First-principles data

cubic In2O3, F–F complex (F_i–F_O), charge +1, spin 1/2, about C1 symmetry, nucleus: In with 6 O at 2.09 to 2.22 Å, 2.09 Å from the atom with the most spin by HSE06 (remark: the isotropic part lacks core polarization) => ¹¹⁵In isotropic hyperfine constant -295 MHz, anisotropic ¹¹⁵In hyperfine interaction constant b (A∥ = a + 2b) 6.00 MHz
monoclinic InGaZnO4 (indium gallium zinc oxide) (space group P2/m), Se on the O site, Ga and Zn ordered in rows, charge +3, spin 1/2, on the O site with 1 Ga and 3 In at a mean 2.15 Å, about C1 symmetry, nucleus: In with 5 O at 2.08 to 2.25 Å and 1 Se at 2.89 Å, 2.89 Å from the atom with the most spin by r2SCAN on HSE06 geometries (remark: this charge is never the stable one; the isotropic part lacks core polarization) => ¹¹⁵In isotropic hyperfine constant 31.9 MHz, anisotropic ¹¹⁵In hyperfine interaction constant b (A∥ = a + 2b) 2.76 MHz